Computed values

[PBEsol] monoclinic copper(II) hexafluorozirconate (CuZrF6) [C2/m], (001) surface, 12.4 Å slab: largest on-site spin moment = 0.790 μB
[r2SCAN] cubic intermetallic W3Al [Pm-3n]: lattice parameter along the a axis = 4.977 Å
[BEEF-vdW] monoclinic Cu2ZrTe3 (copper zirconium telluride) [C2/m], (001) surface, 7.1 Å slab (remark: doubtful: it includes the strain energy of another functional's geometry): surface energy per unit area = 0.4 J/m^2
[PBEsol] Y2Sc4P2As3Sb [Cm]: density of states N(E) averaged over approximately E_F ± 0.4 eV = 0.161 states/eV per atom, G_VRH = 52.63 GPa, VRH Young's modulus = 131.3 GPa, ω_max(Γ) of the simulation cell = 305.9 cm-1, formation energy referenced to the C2/m phases of Sc6P2As3Sb and Y6P2As3Sb = 26.98 meV per atom, Poisson's ratio from the Hill-averaged bulk and shear moduli = 0.248
[r2SCAN] rhombohedral intermetallic Y3Ag2Al7 [R-3m], zirconium substitutional on yttrium (ZrY) (20-fold site), 16.7% Zr-doped: lattice parameter along the a axis = 5.516 Å, c lattice constant = 26.03 Å, ⟨d⟩ from the doped site to its 20 NNs = 3.406 Å, atomic volume change ΔΩ/Ω_0 = -1.522 %
[vdW-DF3-opt1] orthorhombic ordered Cd0.75Hg0.25Se [Amm2] (remark: doubtful: it includes the strain energy of another functional's geometry): heat of formation = -0.5 eV atom⁻¹
[PBEsol] tetragonal intermetallic Ti2PdCu2 [P4/nmm]: volume per atom = 14 Å^3/atom
[r2SCAN] hexagonal SnTi3, nickel substitutional on tin (NiSn), 1 out of 6: lattice parameter along the a axis = 5.822 Å, c lattice constant = 4.745 Å, ⟨d⟩ from the doped site to its 12 NNs = 2.843 Å, atomic volume change ΔΩ/Ω_0 = -2.329 %
[PBEsol] Cd8S7Se [R3m], neutral S interstitial, 48-atom cell, from the pure elements: E_form = 1.6 eV
[EAM (force field)] Ti2W10AlCu3 [Fmm2]: S-wave velocity of the polycrystalline material = 2.662 km/s, elastic Debye temperature θ_D = 351.5 K
[PBEsol+D3(BJ)] tetragonal LiO2Cl [P42/ncm], 2D form, N = 3 layers: VBM depth below vacuum = 4.1 eV
[r2SCAN] orthorhombic intermetallic IrRh [Pmmn], (001) surface, 10.8 Å slab: calculated bandgap energy = 0.0 eV